First-principles data

With r²SCAN, we obtain for PbCd2HgSe4 (space group C2) a volume of 32 Å³/atom.

Calculations on ordered Cd₀.₄Hg₀.₆S (space group R3m) with r²SCAN yield a volume of 26 Å³/atom.

Calculations on Ba1 I6 K2 Sn1 (space group R3) (at 1 GPa) with GGA-PBEsol yield a volume of 44 Å³/atom.

With rev-vdW-DF2, we obtain for Mo2 Se8 Sn1 Zr1 (space group P2/m) (at 1 GPa) a volume of 22 Å³/atom.

With r²SCAN, we obtain for F6 Pd1 Sr1 (space group R3̄m) a volume of 13 Å³/atom.

With HSE, we obtain for MgCd2Te3 (space group Cc) (+0.5% uniaxial strain along [010]) a volume of 35 Å³/atom.

Calculations on oxide argyrodite Li₆PO₅Br (+1% biaxial strain in the (001) plane) with r²SCAN yield a volume of 11 Å³/atom.

Calculations on Al1 Co1 Ni2 (space group P4/mmm) with r²SCAN+rVV10 yield a volume of 11 Å³/atom.

Calculations on In4GaP5 (space group I-4) with DFT-LDA yield a volume of 24 Å³/atom.

With HSE, we obtain for Mg1 Pb1 Sn1 Te3 (space group P3m1) (-1.5% uniaxial strain along [0001]) a volume of 31 Å³/atom.

With MACE-MPA-0 (machine-learned potential), we obtain for LuTiNO2 (space group Imma) a volume of 11 Å³/atom.

With GGA-PBEsol, we obtain for ordered SnS₀.₇₅Te₀.₂₅ (space group Cmmm) (at 8 GPa) a volume of 23 Å³/atom.